DFT results

PBEsol ΔSCF on r2SCAN+rVV10 geometries gives an Al atom (in C4H10AlO; bonded to O and C, and to 2 O of the surface) of the adsorbed product of the step O-H* + AlMe2(OiPr) → O-AlMe(OiPr)* + CH4 on hydroxylated hexagonal La2O3(0001), with 10.0 OH per nm² (coverage 0.83 per nm²) (remark: not checked against measurements; one of several forms of this termination; the surface is metastable, as it has a lower form; the product may have lower forms; a little less sure, as it converged slowly) a core-level Al 2p3/2 binding-energy shift (relative to Al bonded to O and 2 C in gaseous AlMe2(OiPr)) of -2.70 eV.
HSE06 ΔSCF on r2SCAN+rVV10 geometries gives a surface Al atom (bonded to 5 O; 1.6 Å below the adsorbate-free surface's top heavy atom; one of 2 alike) beside intact adsorbed WOCl4 on bare (0001) surface of α-Al2O3 (surface coverage 0.73 nm⁻²) (remark: its lab check passed, but had no case like this; partly dissociated, with a bond stretched by over 18%; at best metastable, as a reacted form is lower; a bond of the surface opens) a core-level Al 2p3/2 binding-energy shift (relative to the substrate's own line) of 0.05 eV.